compound, symmetry, case, theory, remark, result
gas-phase reaction Hf(CH3)2Cp2 + Si(OH)(OSiH3)3 → Hf(OSi(OSiH3)3)(CH3)2Cp + CpH, -, second reactant: a molecular model of a lone silanol; surface modeled: silica, transition-state theory with Eckart tunneling on PW6B95-D3(BJ)//ωB97X-D3(BJ), "not checked against measurements; part of the path wasn't followed, so the barrier may be higher", log10 of the high-pressure-limit rate constant (cm³ molecule⁻¹ s⁻¹) at 100 °C -25.5; log10 of the high-pressure-limit rate constant (cm³ molecule⁻¹ s⁻¹) at 200 °C -23.9; log10 of the high-pressure-limit rate constant (cm³ molecule⁻¹ s⁻¹) at 300 °C -22.8; log10 of the high-pressure-limit rate constant (cm³ molecule⁻¹ s⁻¹) at 400 °C -22.0
reaction Ir(hfac)(CO)2* + O* → Ir(CO)2* + CF3C(O)2CHC(CF3)O* on Ir(111), -, hfac: hexafluoroacetylacetonate, r2SCAN+rVV10//rev-vdW-DF2, "the same calculation in rev-vdW-DF2 missed its lab check; only an estimate, as no saddle converged", transition-state energy relative to the separately adsorbed reactants 2.26 eV
heavily doped SiGe (F-43m) with 0.926% substitution of Si by Ga ([Ga] = 2.2×10²⁰ cm⁻³), -, "ordered alloy, periodic array of neutral dopants, at the undoped r2SCAN lattice, no spin-orbit coupling", TASK on r2SCAN geometries, not checked against measurements, p/NA 1
clean (110) surface of NiAl, -, "C atom (bonded to O and Mo, and to Ni and Al of the surface; one of 2 alike) of intact adsorbed Mo(CO)6, coverage 1.08 per nm²", r2SCAN on r2SCAN+rVV10 geometries, "at best metastable, as a reacted form is lower", Q_Bader of C (ground state) 0.42 e; Bader charge of C with the core hole (hole charge included) -0.32 e; Bader electron gain ΔN of the adsorbate in response to core ionization (overestimates the transferred charge) 1.15
alpha-quartz GeO2, P3121, "vacancy of O next to a vacancy of O, charge -1, spin 1/2, about C2 symmetry, nucleus: O with 2 Ge at 1.72 to 1.80 Å, 3.78 Å from the atom with the most spin, mean of 2 alike", r2SCAN on HSE06 geometries, in a test radical the isotropic part was over 25% off the all-electron value, isotropic part of the ¹⁷O hyperfine tensor -49.7 MHz; b(¹⁷O) in A∥ = a + 2b -6.61 MHz
Mo(N(CH3)2)4 adsorbed on Si-terminated tetragonal MoSi2(112), -, -, rev-vdW-DF2, "some starts fell apart, so it may be short-lived", closest N(ads)–Si(surf) contact 1.96 angstrom; d_max(Mo-N) within the adsorbate 2.15 angstrom; d_max(C-N) within the adsorbate 1.50 angstrom
isomerization of cyclic CCCHCHCH(ads) to CHCHCHCC(ads) over Ni/Si-terminated NiSi (111), -, -, harmonic transition-state theory on r2SCAN+rVV10//rev-vdW-DF2, the same calculation in rev-vdW-DF2 missed its lab check on barriers; the surface itself rearranges, lg(k_fwd/s⁻¹) at 200 °C -10.1; lg(k_fwd/s⁻¹) at 300 °C -6.0; lg(k_fwd/s⁻¹) at 400 °C -3.2; log10(k_rev/s⁻¹) at 300 °C -0.2
OH-terminated amorphous Al₂O₃ (7.2 OH nm⁻²), -, "Mo(CO)6 adsorbed on a full inhibitor layer of iodoethane (bound by EtI + H* → C2H5* + HI; 4.5 per nm²), 1.11 nm² cell, gas at 10 Pa", transition-state theory on rev-vdW-DF2//r2SCAN+rVV10, not checked against measurements; one patch of a glass that a learned potential made; the slab has a lower form; with estimated vibrations, "log10 of the fractional coverage of physisorbed or chemisorbed intact molecules in equilibrium with the gas at 250 °C, not counting reactions -8.6"
HfO2, Pca21, "interstitial Ta, in the lowest form on its migration path", HSE06, depends on the cell's size; a rival form or path lies close; not checked against measurements, "charge-state +2 relaxation volume, Fermi level pinned to the valence band edge 18.3 Å3; relaxation volume of the defect with charge +2, electron chemical potential at the CBM 21.1 Å3"
bixbyite In2O3, Ia-3, "interstitial N, charge 0, spin 1/2, about C1 symmetry, nucleus: N with 1 O at 1.34 Å and 3 In at 2.13 to 2.40 Å, part of the defect and with the most spin", r2SCAN on HSE06 geometries, in a test radical the isotropic part was over 25% off the all-electron value, isotropic hyperfine parameter A_iso of ¹⁴N 34.7 MHz; b(¹⁴N) in A∥ = a + 2b 28.5 MHz
the reactant complex of the gas-phase protolysis Rh(CH2CHCHCH2)Cp + HCOOH → Rh(CH2CHCHCH2)(HCOO) + CpH, -, singlet, PBE0-D3(BJ)//ωB97X-D3(BJ), not checked against measurements, "enthalpy minus the summed enthalpies of the isolated reactants, all at 298 K -35.1 kJ/mol"
amorphous HfO₂/amorphous InGaZn₄O₇ heterostructure, -, Zn atom (bonded to 4 O at 1.97 to 2.07 Å; 6.1 Å into the amorphous InGaZn4O7 from the interface) in a stack, PBEsol ΔSCF on HSE06 geometries, atoms' shifts narrowly missed their lab check; one small model of the interface, Zn 2p chemical shift from the average binding energy in the bulk-like region of the amorphous InGaZn₄O₇ 0.30 eV; initial-state component of the zinc 2p chemical shift from the mean peak position inside the amorphous InGaZn₄O₇ 0.21 eV; screening contribution to the Zn 2p binding energy shift relative to the average in the amorphous InGaZn₄O₇ interior 0.09 eV